Task: estimate the PBEsol ΔSCF on r2SCAN+rVV10 geometries result for an O atom (bonded to C and Ti; one of 2 alike) of intact adsorbed Ti(OiPr)4 on non-crystalline Al2O3 carrying 7.2 OH per nm² of surface (adsorption density 0.45 nm⁻²) (remark: its lab check passed, but had no case like this; one small patch, and a learned potential made the glass; the surface is metastable, as it has a lower form; a bond of the surface opens).
Answer: BE(O 1s) relative to E_vac of the surface prior to adsorption (single-line experimental calibration) 536.81 eV and ΔBE(O 1s) vs. the substrate peak 0.77 eV

Q: What does PBEsol ΔSCF on r2SCAN+rVV10 geometries give for an O atom (bonded to C, and to Hf of the surface; accepting an H bond from O) of intact adsorbed acetylacetone (enol) on aminated m-HfO2(001) surface with bridging NH2 and bridging OH coverages of 3.8 and 3.8 nm⁻², respectively (adsorption density 0.95 nm⁻²) (remark: its lab check passed, but had no case like this; the surface is metastable, as it has a lower form; at best metastable, as a reacted form is lower)?
A: The BE(O 1s) relative to E_vac of the surface prior to adsorption (single-line experimental calibration) is 536.87 eV and the ΔBE(O 1s) vs. the substrate peak is 2.06 eV.

Task: estimate the r2SCAN ΔSCF on r2SCAN+rVV10 geometries result for a surface O atom (bonded to 2 Ta, and to Zr of the adsorbate; 1.7 Å below the adsorbate-free surface's top heavy atom) beside the adsorbed product of the step O-Zr(NMe2)3* + H2O → O-Zr(NMe2)2(OH)* + HNMe2 (earlier: Zr(NMe2)4 binds at O-H and loses NMe2 as HNMe2) on non-crystalline Ta2O5 carrying 4.7 OH per nm² of surface (adsorption density 0.79 nm⁻²) (remark: its lab check passed, but had no case like this; one small patch, and a learned potential made the glass; the surface is metastable, as it has a lower form; one NMe2 had taken a further hydrogen beforehand, which the equation doesn't show; the product may have lower forms).
Answer: BE(O 1s) relative to E_vac of the surface prior to adsorption (single-line experimental calibration) 535.18 eV, ΔBE(O 1s) vs. the substrate peak -0.06 eV, O 1s XPS shift due to initial-state effects, measured from the substrate's own peak -0.14 eV and relaxation contribution to the O 1s chemical shift with respect to the substrate peak 0.08 eV

Q: What does HSE06 ΔSCF on r2SCAN+rVV10 geometries give for a surface O atom (bonded to O and 5 La; 3.5 Å below the adsorbate-free surface's top heavy atom) beside reacted F2 (split into 2 × F (on La)) on (0001) face of hexagonal-phase La2O3 after hydroxylation, with OH at an areal density of 10.0 nm⁻² (adsorption density 0.83 nm⁻²) (remark: its lab check passed, but had no case like this; one of several forms of this termination; the surface is metastable, as it has a lower form; other products may be lower; a little less sure, as it converged slowly)?
A: The BE(O 1s) relative to E_vac of the surface prior to adsorption (single-line experimental calibration) is 535.17 eV.